tetragonal CuMgP (space group No. 129), (001) face, 12.2 Å thin film by PET-MAD-S 1.6 (machine-learned potential) -> surface energy 0.9 J/m^2
La3CuO6 (space group P2/m), (110) surface, 12.6 Å film by PBEsol -> surface energy 0.7 J/m^2
rhombohedral VTaHfC2 (space group No. 160), (11-20) face, 4.7 Å thin film by r²SCAN -> surface energy 3.2 J/m^2
trigonal Zr2N (space group No. 164), (10-10) face, 14.1 Å thin film by r²SCAN -> surface energy 2.4 J/m^2
InGa2BAs4 (space group Cm), (010) surface, 7.8 Å film by HSE06 -> surface energy 0.5 J/m^2
orthorhombic PdCs2S2 (space group No. 36), (100) face, 7.4 Å thin film by r²SCAN -> surface energy 0.5 J/m^2
tetragonal CeC2 (space group I4/mmm), (110) surface, 15.7 Å film by MACE-MPA-0 (machine-learned potential) -> surface energy 0.8 J/m^2
Ta2Nb2Ru (space group I4/mmm), (110) surface, 4.5 Å film by SevenNet-l3i5 (machine-learned potential) -> surface energy 1.9 J/m^2